Computed values

formula & space group & case & method & remark & result \\
\hline
alpha-quartz SiO2 & - & complex formed by O-site F and an O vacancy defect (F_O–Vac_O) & PBE0 & F_O–v_O(+3) may not be converged & binding energy (positive if they attract) (F_O(+1) + v_O(+2) → F_O–v_O(+3)) -0.80 eV \\
CuAu-type In0.5Ga0.5As & - & complex formed by Ga-site Si and an In vacancy defect (Si_Ga–Vac_In), an ordered alloy & hybrid DFT (HSE06) & Si_Ga–v_In can rearrange into a lower defect; v_In can rearrange into a lower defect & binding energy (positive if they attract) (Fermi level at the valence band's top) 0.36 eV; binding energy (positive if they attract) (between neutral defects) 0.99 eV \\
(0001)-oriented ScCrC2 surface & P63/mmc & outermost layer a half-occupied layer of Sc, subsurface C & DFT (r2SCAN) & - & surface energy 2.61 J/m2 \\
MgMoTeO6 & P21212 & native O interstitial (O_i), in the growth that favours it most & r2SCAN+rVV10 with HSE06 band edges & - & formation energy with Fermi level in mid gap 2.48 eV \\
(001)-oriented SnIr2S5 surface & P2/m & outermost layer S, subsurface Sn, from the bulk band edges & r2SCAN+rVV10 & - & ionization energy 6.37 eV \\
(001)-oriented SrPtIn surface & Pnma & outermost layer Sr, subsurface Pt & DFT (r2SCAN) & - & outer atoms move out from slab middle (Sr) 0.07 Å \\
Bi2MgO6 & P42/mnm & Bi-site Tm (Tm_Bi) & r2SCAN with HSE06 band edges & further charges may be stable & unpaired electrons outside 4f shells (charge -1) 1 \\
zinc-blende InP & - & In-site As (As_In) & hybrid DFT (HSE06) & - & net spin moment (charge +2) 0 μB; net spin moment (charge +1) 1 μB; net spin moment (charge 0) 0 μB \\